DFT results

Within RPBE-D3//r²SCAN+rVV10, Ni(CO)4 on hydroxylated α-cristobalite SiO2(101) with 4.9 Q3 silanols per nm² (adsorbed without dissociation, 0.61/nm²) (remark: the same calculation in r2SCAN+rVV10 missed its lab check) is found to have an adsorption energy (negative if bound) of -0.38 eV. Within r²SCAN+rVV10, WCl5 adsorbed on Ru(0001)-(2×2)-O with 0.25 ML O in hcp hollows (adsorbed without dissociation, 0.99/nm²) (remark: not checked against measurements) is found to have an adsorption energy (negative if bound) of -3.75 eV. Ga:Hf0.5Zr0.5O2 in the antipolar Pbca phase, 6.25 cation% Ga, with compensating V_O on 1.56% of O sites (-2% biaxial strain relative to the polar phase's (111) plane, lowest-energy orientation for this phase, one Hf15Zr15Ga2O63 SQS cell) was studied in r²SCAN+rVV10 (remark: not checked against measurements; the monoclinic phase is strongly distorted), where its energy relative to the monoclinic film equals -12.0 meV per formula unit. Within r²SCAN-D4//ωB97X-D3(BJ), the gas-phase dissociation Ru(allyl)2(CO)2 → Ru(allyl)2(CO) + CO (remark: not checked against measurements) is found to have a bond dissociation energy at 0 K of 1.70 eV. Within ωB97M-V//ωB97X-D3(BJ), the gas-phase dissociation PbMe⁺ → Pb⁺ + CH3 (remark: not checked against measurements) is found to have a dissociation energy at 0 K of 1.81 eV. Ca-substituted m-phase ZrO2 (P21/c) with a Ca cation fraction of 3.12% and a compensating O-vacancy fraction of 1.56% (+3% biaxial strain relative to the polar phase's (001) plane, lowest-energy orientation for this phase, one Zr31CaO63 SQS cell) was studied in r²SCAN+rVV10 (remark: not checked against measurements), where its shortest edge of the pseudocubic cell equals 5.124 Å, its middle edge of the pseudocubic cell equals 5.217 Å and its longest edge of the pseudocubic cell equals 5.431 Å. Si–N bond cleavage by F⁻ in the silicon nitride cluster model Si(NH2)F2-N(SiH3)2 in aqueous solution (associative pathway, 3 additional explicit waters, etchant concentration 1 mol/L) was studied in r²SCAN-D4/SMD//B3LYP-D4 (remark: this method missed its lab check; the change with temperature is unreliable; probably overstates the barrier, as another protonated group would leave first; ωB97M-V's Si-N barriers are far below those from measured etch rates), where its log10 of the Eyring rate per bond in s⁻¹ (80 °C, 1 mol/L of etchant) equals 3.5. The Al-O pair (Al on Si's site and O off-centre on a vacant Ni site) in NiSi (Pnma) (MnP type structure, 96-site supercell) was studied in RPBE on rescaled r²SCAN geometries (remark: not checked against measurements; may include binding to the vacancy beside O; only an order of magnitude, with no vibrational entropy), where its log10 of the equilibrium pairing constant (the pairs' concentration over the product of the lone atoms', all per host atom, in dilute solution at 100 °C) equals 8.7 and its log10 of the equilibrium pairing constant (the pairs' concentration over the product of the lone atoms', all per host atom, in dilute solution at 400 °C) equals 5.1. Within rev-vdW-DF2, the reaction Al(N(CH3)2)F2* → Al(N(CH3)2)F* + F* on Al/Ni-terminated NiAl(110) (remark: this method puts whole depositions too far uphill) is found to have a reaction energy (each species adsorbed separately) of 0.78 eV. Within r²SCAN+rVV10, a freestanding Hf0.5Zr0.5O2 membrane with (001) faces and 3 cation layers, derived from the polar oIII polymorph (Pca2_1) (polar axis c, Hf and Zr in alternate planes, 1×2 cell, with 1 × (O²⁻ added on the positive face and O²⁻ taken off on the negative face) per 53 Å² cell, faces named by its polarization as cut) (remark: not checked against measurements; the film left that phase as it relaxed, and what it became depends on the search) is found to have a mean cation Bader charge in cation layer 1 (counted from the polarization's positive face) of 2.59 e, a mean cation Bader charge in cation layer 2 (counted from the polarization's positive face) of 2.65 e and a mean cation Bader charge in cation layer 3 (counted from the polarization's positive face) of 2.59 e. Within PBEsol, polar orthorhombic (Pca21) Hf0.5Zr0.5O2 with Ce on 6.25% of the cation sites ((001) film at +2% biaxial strain, one quasi-random Hf15Zr15Ce2O64 cell, lowest unconstrained path found for polarization reversal in 32 formula units) (remark: not checked against measurements; the path passes a structure below both polar states; its saddle is one of uniform reversal) is found to have a switching barrier of 14.6 meV per formula unit. Within HSE06 on r²SCAN+rVV10 geometries, the 180° domain wall on the (100) plane in tetragonal BaTiO3 (out-of-plane-polarized, biaxial in-plane strain ε∥ = -2.5%) (remark: not checked against measurements) is found to have a wall energy of 28 mJ/m². Within r²SCAN on HSE06 geometries, an Al–H defect pair (Al_Si–H_i) in sinoite (N2OSi2) (charge +1, spin 1/2, about C1 symmetry, nucleus: O with 2 Si at 1.61 to 1.65 Å, 2.68 Å from the atom with the most spin) (remark: in a test radical the isotropic part was over 25% off the all-electron value) is found to have an isotropic ¹⁷O hyperfine coupling a of -1.28 MHz and an axial ¹⁷O hyperfine coupling b (A∥ = a + 2b) of -5.20 MHz. the gas-phase reaction ZnHPh → ZnH + Ph was studied in ωB97M(2)//PBE0-D3(BJ) (remark: not checked against measurements), where its bond dissociation enthalpy at 298 K equals 354.3 kJ/mol. isolated Sr atom on substrate-free 1H-MoS2 single layer with a same-side S vacancy pair on nearest-neighbour sites of the upper face (TS for passing through the sheet) was studied in r²SCAN+rVV10, where its height above the sheet's mid-plane equals -0.44 Å, its Bader charge of Sr equals 1.24 e, its Hirshfeld moment of Sr equals 0.00 μB, its net spin moment equals 0 μB, its shortest Sr-S distance equals 2.65 Å and its shortest Sr-Mo distance equals 2.78 Å. The reaction Si-H* + Ru(cymene)(chd) → Si-Ru(chd)(cymene·H)* (Ru(cymene)(chd) = (1,3-cyclohexadiene)(p-cymene)ruthenium) on H-terminated Si(100)-(2×1), one H per surface dimer atom (1.18 nm² slab cell, gas phase at 10 Pa) was studied in transition-state theory on HSE06-D3(BJ)//r²SCAN+rVV10 (remark: r2SCAN+rVV10 missed its lab check on sticking probabilities; a higher saddle may lie on the way; a lower path may exist; crowded by its periodic images; with estimated vibrations), where its log10 of the rate constant of the reaction from the adsorbed state in s⁻¹ (250 °C) equals 3.5. An O atom (bonded to 3 Ga; 3.70 Å from the defect) at an O vacancy holding one H (charge -1; as H on metal; the missing O was bonded to 1 In and 2 Ga; nearest metals Ga at 1.9 Å, In at 2.0 Å, Ga at 2.4 Å, Ga at 3.4 Å and Ga at 3.6 Å) in amorphous oxide of In and Ga in the atomic ratio 1:5 was studied in HSE06 on r²SCAN geometries (remark: such values missed their lab check; a learned potential made the glass; metals trap two of the electrons, and in HSE06 such forms are almost never as stable as charge +1), where its quadrupole coupling C_Q of ¹⁷O equals 6.05 MHz. Within rev-vdW-DF2//r²SCAN+rVV10, the reaction O-H* + RuCp2 → O-Ru(C5H5)* + CpH (RuCp2 = bis(cyclopentadienyl)ruthenium) on a-TiO2 with an OH site density of 4.1 sites/nm² (1.46 nm² supercell) (remark: r2SCAN+rVV10 missed its lab check on barriers; one patch of a glass that a learned potential made) is found to have an activation barrier (from the adsorbed state) of 1.52 eV and a transition-state energy (relative to the separated reactants) of 0.59 eV. the gas-phase reaction SiF3(OtBu) → SiF3 + OtBu was studied in a collision-limit estimate on ωB97M-V//PBE0-D3(BJ) (remark: not checked against measurements), where its log10 of an upper bound on the high-pressure rate constant in s⁻¹ (200 °C) equals -39.8, its log10 of an upper bound on the high-pressure rate constant in s⁻¹ (300 °C) equals -29.4 and its log10 of an upper bound on the high-pressure rate constant in s⁻¹ (400 °C) equals -22.2. Within r²SCAN-D4/SMD//B3LYP-D4, the wet chemical oxidation of the Si-Ge bond in SiGe (cluster model Si(SiH3)2(OH)-GeH3) by HO2⁻ in water (multistep oxidation in 1 M etchant with 3 extra explicit solvent waters) (remark: this method missed its lab check; the change with temperature is unreliable; ωB97M-V's barriers for Ge and SiGe are far above those from measured etch rates) is found to have a log10 of the Eyring rate per bond in s⁻¹ (80 °C, 1 mol/L of etchant) of 8.6. dissociation of adsorbed CHC into adsorbed CH and adsorbed C on the Si-terminated (112) surface of tetragonal WSi2 was studied in harmonic transition-state theory on r²SCAN+rVV10//rev-vdW-DF2 (remark: the same calculation in rev-vdW-DF2 missed its lab check on barriers; the surface itself rearranges; a much lower path may exist), where its log10 of the backward rate constant in s⁻¹ (300 °C, per site at unit coverages) equals -1.6. Within r2SCAN, an In–vacancy defect pair (In_Hf–V_O) in baddeleyite-type HfO2 (net charge +1, at the O lattice position having 3 Hf atoms 2.04 to 2.14 Å away) (remark: such values missed their lab check) is found to have an initial-state O 1s binding-energy shift from the perfect crystal (one atom 2.1 Å from the defect's centre) of 0.47 eV, an initial-state O 1s binding-energy shift from the perfect crystal (one atom 2.2 Å from the defect's centre) of 0.09 eV, an initial-state O 1s binding-energy shift from the perfect crystal (one atom 2.3 Å from the defect's centre) of 0.23 eV, an initial-state O 1s binding-energy shift from the perfect crystal (one atom 2.4 Å from the defect's centre) of 0.11 eV, an initial-state O 1s binding-energy shift from the perfect crystal (one atom 2.9 Å from the defect's centre) of 0.46 eV and an initial-state O 1s binding-energy shift from the perfect crystal (one atom 3.1 Å from the defect's centre, the 3rd highest in value of 3 sorts there) of 0.01 eV. Within ωB97M-V//ωB97X-D3(BJ), the gas-phase electron-impact dissociative ionization Pt(C2H4)(CO)3 + e⁻ → CO⁺ + Pt(C2H4)(CO)2 + 2e⁻ (remark: not checked against measurements) is found to have a thermochemical threshold energy at 0 K of 14.34 eV. An O atom (in C2H3O; bonded to C, and to Si of the surface) of reacted acetic acid (split into C2H3O (on N and Si) and OH (on Si)) on bare β-Si3N4 (0001) surface (coverage = 0.67/nm2) was studied in HSE06 ΔSCF on r²SCAN+rVV10 geometries (remark: not checked against measurements; the surface is metastable, as it has a lower form; other products may be lower; less sure, as electrons probably drifted into a level that the hole pulls down), where its core-level O 1s binding-energy shift (relative to O bonded to C in gaseous AcOH) equals 0.77 eV.